Calculations on titanium chloride (TiCl2) (space group P63/mmc) with r2SCAN+D4 yield a magnetic moment of 0.00 μB per atom.

Calculations on 1T-ZrTe2 with r2SCAN+D4 yield a magnetic moment of 0.00 μB per atom.

Calculations on NiGeTe (space group P213) with r2SCAN yield a magnetic moment of 0.00 μB per atom.

With r2SCAN+rVV10, we obtain for (S12)(CO2) (space group R-3m) a magnetic moment of 0.00 μB per atom.

With r2SCAN, we obtain for the Y-Co-Al compound Y2Co3Al9 (space group Cmcm) a magnetic moment of 0.00 μB per atom.

With r2SCAN+rVV10, we obtain for ordered CaSe0.5S0.5 (space group P63/mmc) a magnetic moment of 0.00 μB per atom.

Calculations on sodium strontium tin selenide (NaSr4SnSe4) (space group P-4) with r2SCAN yield a magnetic moment of 0.00 μB per atom.

Calculations on Ba2Gd5Bi2Te5 (space group I4/mmm) with r2SCAN yield a magnetic moment of 0.00 μB per atom.

Calculations on Ba3ZnRuIrO9 (space group P-3m1) with r2SCAN+rVV10 yield a magnetic moment of 0.00 μB per atom.

With PBEsol, we obtain for BaZr6C3O6 (space group P-31m) a magnetic moment of 0.00 μB per atom.

With r2SCAN, we obtain for tantalum cobalt silicide (Ta3Co2Si) (space group Fd-3m) a magnetic moment of 0.34 μB per atom.

With r2SCAN+rVV10, we obtain for BaPdGa6 (space group P4/mmm) a magnetic moment of 0.00 μB per atom.